Simulation summary

Within rigid-ion Morse (force field), the (10-11) facet of SrO in P63/mmc, no. 194 (thickness t = 14.9 Å) is found to have a surface energy of 0.86 J/m2.
The (100) surface of Cs2HgClBr3 in Immm (10.9 Å film) was studied in PBEsol, where its surface energy equals 0.13 J/m2.
The (100) surface of CaZn3Ga in I4mm (8.3 Å film) was studied in PBEsol, where its surface energy equals 1.04 J/m2.
The (1 0 0) facet of CeNi2Ge2 in I4/mmm, no. 139 (thickness t = 6.1 Å) was studied in PBEsol, where its surface energy equals 1.69 J/m2.
The (0 0 1) facet of Ba4PdAu in C2/c, no. 15 (thickness t = 12.7 Å) was studied in SevenNet-l3i5 (machine-learned potential), where its surface energy equals 0.10 J/m2.
Within PBEsol, the (1 1 0) facet of Ti2MoCu in Fm-3m, no. 225 (thickness t = 4.3 Å) is found to have a surface energy of 2.24 J/m2.
Within HSE06, the (1 0 0) facet of Rb2HOCl in P21/m, no. 11 (thickness t = 12.5 Å) is found to have a surface energy of 0.17 J/m2.
The (0 1 0) facet of InGaAl3As5 in Cm, no. 8 (thickness t = 4.1 Å) was studied in PBEsol, where its surface energy equals 0.60 J/m2.
Within HSE06, the (0 1 0) facet of MgPd3P in P21/m, no. 11 (thickness t = 3.9 Å) (remark: doubtful: it includes the strain energy of another functional's geometry) is found to have a surface energy of 0.95 J/m2.
The (010) surface of Sc3In2Se6 in C2/m (17.3 Å film) was studied in HSE06 (remark: doubtful: it includes the strain energy of another functional's geometry), where its surface energy equals 0.69 J/m2.
Within LDA, the (0 1 0) facet of Cs2Ge3Te5 in C2/m, no. 12 (thickness t = 6.5 Å) (remark: doubtful: it includes the strain energy of another functional's geometry) is found to have a surface energy of 0.31 J/m2.
The (1 0 1) facet of MgTa4Rh5 in P4/mmm, no. 123 (thickness t = 11.4 Å) was studied in PBEsol, where its surface energy equals 2.66 J/m2.
Within vdW-DF-cx, the (001) surface of rock-salt InSe in Fm-3m (14.5 Å film) (remark: doubtful: it includes the strain energy of another functional's geometry) is found to have a surface energy of 0.41 J/m2.
Within MACE-MPA-0 (machine-learned potential), the (1 1 0) facet of Zr4Al in I4/m, no. 87 (thickness t = 9.9 Å) is found to have a surface energy of 1.83 J/m2.
Within r²SCAN, the (10-11) facet of Fe3Ge2 in R-3m, no. 166 (thickness t = 4.2 Å) (remark: doubtful) is found to have a surface energy of 1.32 J/m2.
The (1 0 0) facet of Y3Sc2InN6 in C2/m, no. 12 (thickness t = 5.0 Å) was studied in LDA (remark: doubtful: it includes the strain energy of another functional's geometry), where its surface energy equals 3.05 J/m2.
The (10-10) facet of Hf3Rh2PdAl3 in P-62m, no. 189 (thickness t = 18.5 Å) was studied in r2SCAN+SOC (remark: doubtful: it includes the strain energy of another functional's geometry), where its surface energy equals 2.26 J/m2.
The (110) surface of WMoSi2 in P4mm (8.9 Å film) was studied in PBEsol, where its surface energy equals 2.49 J/m2.
Within HISS, the (10-10) facet of LaPdSn in P-62m, no. 189 (thickness t = 6.6 Å) (remark: doubtful: it includes the strain energy of another functional's geometry) is found to have a surface energy of 1.16 J/m2.
Within r²SCAN, the (0 1 0) facet of Ru5Rh in Cm, no. 8 (thickness t = 8.1 Å) is found to have a surface energy of 3.51 J/m2.
The (1 0 0) facet of Fe2Co2Ni in I4mm, no. 107 (thickness t = 4.9 Å) was studied in HSEsol (remark: doubtful: it includes the strain energy of another functional's geometry), where its surface energy equals 2.44 J/m2.
The (100) surface of La5CoAu2 in Pbam (13.5 Å film) was studied in HSE06 (remark: doubtful: it includes the strain energy of another functional's geometry), where its surface energy equals 0.64 J/m2.
Within HSE06, the (11-20) facet of CsCaInBr6 in P312, no. 149 (thickness t = 14.4 Å) is found to have a surface energy of 0.12 J/m2.
The (1 0 0) facet of LaTiSb2 in P4/nmm, no. 129 (thickness t = 12.7 Å) was studied in PBEsol, where its surface energy equals 1.16 J/m2.
The (10-10) facet of CaPd4Ga2Al in R-3m, no. 166 (thickness t = 6.2 Å) was studied in PBEsol, where its surface energy equals 1.39 J/m2.
Within LDA, the (1 1 0) facet of InGa4Al in C2/m, no. 12 (thickness t = 11.8 Å) (remark: doubtful: it includes the strain energy of another functional's geometry) is found to have a surface energy of 0.74 J/m2.
The (1 0 0) facet of LaIr2GeSi in I4mm, no. 107 (thickness t = 4.1 Å) was studied in r²SCAN, where its surface energy equals 1.70 J/m2.
Within SevenNet-l3i5 (machine-learned potential), the (11-20) surface of AuAg3In in R3m (8.9 Å film) is found to have a surface energy of 0.59 J/m2.
The (1 1 0) facet of L21 ScNi2Al (thickness t = 4.2 Å) was studied in r²SCAN, where its surface energy equals 1.47 J/m2.
The (1 1 0) facet of Zr5RuCo4 in P4/mmm, no. 123 (thickness t = 9.0 Å) was studied in PBEsol, where its surface energy equals 1.79 J/m2.
The (1 0 0) facet of LiAgMoO4 in I-4, no. 82 (thickness t = 10.1 Å) was studied in HSE06, where its surface energy equals 0.24 J/m2.
Within vdW-DF3-opt2, the (10-10) surface of Hf3Ti3Ge2Si in P-62m (6.0 Å film) (remark: doubtful: it includes the strain energy of another functional's geometry) is found to have a surface energy of 2.45 J/m2.